At the r2SCAN level, a sheet of Ge₃PbSe₄ (remark: doubtful: it includes the strain energy of another functional's geometry) shows an alloy formation energy referenced to the corresponding GeSe and PbSe sheets of 13.91 meV per atom. At the PET-OMAD-S (machine-learned potential) level, a sheet of Ge₃Pb₅Se₈ shows an alloy formation energy referenced to the corresponding GeSe and PbSe sheets of 26.65 meV per atom.